First-principles data

formula; space group; functional; result; measured
TaIO5; Pma2; r²SCAN; "mass per unit volume 6.38 g cm⁻³; cohesive energy (E_coh) 4.96 eV per atom"; -
ULi2F6; P31m; HSE; formation enthalpy -3.6 eV per atom; -
NaCs2BAs2; Immm; r²SCAN; r2SCAN electronic dielectric constant 4.69; -
GaSi2As; R3m; r2SCAN, of the electrons alone; "refractive index 3.428; refractive index anisotropy (Δn) 0.124"; -
Au2K6SiO4; F-43m; r2SCAN+rVV10; "mass per unit volume 3.74 g cm⁻³; formation energy ΔEcp relative to the most competing phases 263 meV atom⁻¹; cohesive energy (E_coh) 3.64 eV per atom"; -
ScNaSe2; R-3m; G₀W₀@r2SCAN (with r2SCAN's spin-orbit coupling added); "theoretical lowest direct energy gap at the G0W0 level including spin–orbit interaction 3.54 eV; theoretical direct QP gap minus fundamental QP gap (G_0W_0, SOC included) 0.82 eV"; -
MnS2; Pnnm; r2SCAN+rVV10; magnetic moment per atom 0.0 μB per atom; -
SbAsBr6; R3; HSE; theoretical minimum direct energy gap 3.42 eV; -
Ga2TeS2; I41md; r2SCAN+rVV10; "largest principal effective mass of holes 2.72 mₑ; vertical energy spacing from the valence band edge to the next band below 0.61 eV; smallest vertical gap to the next band up among states near the conduction band edge 0.81 eV; minimum energy spacing between the highest and second-highest valence bands near the band edge 0.00 eV"; -
RhMgKF6; F-43m; the Bethe-Salpeter equation (on r2SCAN's bands); "Eb^BSE (lowest singlet exciton) 4.408 eV; energy spacing from the lowest singlet exciton (S1) to the first nondark one 3628 meV; ΔEST 605.9 meV"; -
AuSrN; Pnma; r2SCAN+rVV10; formation enthalpy -0.5 eV per atom; -
UBaO4; R-3m; r2SCAN+rVV10; "mass per unit volume 8.21 g cm⁻³; formation energy ΔEcp relative to the most competing phases 64 meV atom⁻¹; cohesive energy (E_coh) 6.69 eV per atom"; UBaO4 (orthorhombic, Pbcm): density 7.56 g/cm³ (298 K)
Ni2CsSb2; C2/m; r²SCAN; formation enthalpy -0.3 eV per atom; -
BaLi2SiSe4; I-42m; r2SCAN+rVV10; "largest principal effective mass of holes 1.05 mₑ; vertical energy spacing from the valence band edge to the next band below 0.46 eV; smallest vertical gap to the next band up among states near the conduction band edge 1.67 eV; minimum energy spacing between the highest and second-highest valence bands near the band edge 0.39 eV"; -
Cs2MoS4; Pnma; r²SCAN; r2SCAN electronic dielectric constant 4.01; -
TlAsSe2; Cm; r²SCAN; formation enthalpy -0.2 eV per atom; -